First-principles data

Li substituting for Pd (Li_Pd) in CuPd₃Ba₈ (No. 166) (substitution level 1/6) was studied in DFT (PBEsol), where its energy of substitution equals 1.86 eV.
P substituting for S (P_S) in In₂CuAsS₂ (No. 119) (substitution level 1/10) was studied in PET-OMAD-S (machine-learned potential), where its energy of substitution equals 1.09 eV.
Within r2SCAN meta-GGA, Sb substituting for Te in Cu3NbSe3Te (R3m) (1 in 4) is found to have an energy of substitution of 1.62 eV.
Within r2SCAN meta-GGA, Ge substituting for P (Ge_P) in Al₂BP₂As (No. 119) (substitution level 1/18) is found to have an energy of substitution of 1.79 eV.
C substituting for As (C_As) (site 5 of 5) in ordered InP₀.₁₂₅As₀.₈₇₅ (No. 25) (substitution level 1/14) was studied in PET-OMat-S (machine-learned potential), where its energy of substitution equals 3.13 eV.
Sn substituting for Al (next to 8 Al and 4 Ta) in Ta4Al5 (I4/mmm) (1 in 15) was studied in r2SCAN meta-GGA, where its energy of substitution equals 1.30 eV.
Within r2SCAN meta-GGA, Ru substituting for Ir in Sr2IrCoSi2 (P-4m2) (1 in 4) is found to have an energy of substitution of 0.65 eV.
Within DFT (PBEsol), As substituting for Ge (site 3 of 7) in Sn3Ge7Si2 (Cm) (1 in 21) is found to have an energy of substitution of 0.39 eV.
B substituting for Li (B_Li) in ferroelectric lithium metaniobate (No. 161) (substitution level 1/8) was studied in MACE-MPA-0 (machine-learned potential), where its energy of substitution equals 0.48 eV.
Li substituting for Zn (Li_Zn) (site 1 of 2) in Zn₄CdMgO₆ (No. 143) (substitution level 1/12) was studied in HSE06 hybrid DFT (remark: doubtful: it includes the strain energy of another functional's geometry), where its energy of substitution equals 1.88 eV.
Sc substituting for Ti (Sc_Ti) in brannerite-type Ti₂UO₆ (substitution level 1/8) was studied in r2SCAN meta-GGA (remark: doubtful: it includes the strain energy of another functional's geometry), where its energy of substitution equals -1.26 eV.
Hf substituting for vanadium (Hf_V) in VK₂FCl₄ (No. 123) (substitution level 1/4) was studied in r2SCAN meta-GGA (remark: doubtful: two programs disagree under PBEsol), where its energy of substitution equals -3.26 eV.